Calculated properties

Within r²SCAN shifted to the HSE06 gap, O7 Ti2 Tl2 (space group C2/m) is found to have a refractive index at 589 nm (at 29° from c) of 2.16, a refractive index at 589 nm (along b) of 2.18 and a refractive index at 589 nm (at 18° from a) of 2.24.

Within r²SCAN+rVV10 shifted to the HSE06 gap, Ca5MgBr12 (space group C2/m) is found to have a refractive index at 589 nm (perpendicular to the ab plane) of 1.80, a refractive index at 589 nm (along a) of 1.83 and a refractive index at 589 nm (along b) of 1.83.

Within r²SCAN+rVV10 shifted to the HSE06 gap, Rb3CeAc2S6 (space group C2/m) is found to have a refractive index at 589 nm (perpendicular to the ab plane) of 1.93, a refractive index at 589 nm (along b) of 2.02 and a refractive index at 589 nm (along a) of 2.02.

Within r²SCAN+rVV10 shifted to the HSE06 gap, Cs3 Dy1 Tb2 Te6 (space group C2/m) is found to have a refractive index at 589 nm (perpendicular to the ab plane) of 2.62, a refractive index at 589 nm (along a) of 2.83 and a refractive index at 589 nm (along b) of 2.83.

Within r²SCAN shifted to the HSE06 gap, Ag1 F11 Te2 (space group Ima2) is found to have a refractive index at 589 nm (along a) of 1.55, a refractive index at 589 nm (along b) of 1.56 and a refractive index at 589 nm (along c) of 1.51.

Within r²SCAN+U shifted to the HSE06 gap, NaUVO5 (space group C2/c) is found to have a refractive index at 589 nm (along c) of 2.21, a refractive index at 589 nm (perpendicular to the bc plane) of 2.51 and a refractive index at 589 nm (along b) of 2.54.

Within r²SCAN shifted to the HSE06 gap + spin-orbit coupling, KNa2SbBr6 (space group R3) is found to have a refractive index at 589 nm (across c) of 2.06 and a refractive index at 589 nm (along c) of 2.04.

Fr2VOF4·H2O (space group C2/c) was studied in r²SCAN+U shifted to the HSE06 gap, where its refractive index at 589 nm (at 37° from a) equals 1.56, its refractive index at 589 nm (at 39° from c) equals 1.59 and its refractive index at 589 nm (along b) equals 1.69.